Simulation summary

PtPdSe4 (P21/c), +1% uniaxial strain along [010] by rev-vdW-DF2 -> V/N 22.4 Å^3/atom
GaIn₃P₄ (P4̄3m), -3% biaxial strain in the (001) plane by PBEsol -> CBM effective mass 0.07 m₀
SnGe₃Si₂N₈ (Pm), -0.8% biaxial strain in the (001) plane by HSE06@PBE -> theoretical lowest direct bandgap 3.621 eV
zinc blende SiGe, -2% uniaxial strain along [111] by PBEsol -> lattice constant a 5.534 Å, crystal density 3.949 g cm⁻³, mean nearest-neighbor separation 2.379 Å, minimum first-shell distance around Si 2.379 Å, maximum first-shell bond length around silicon 2.402 Å, strain averaged over the two transverse directions 0.365 %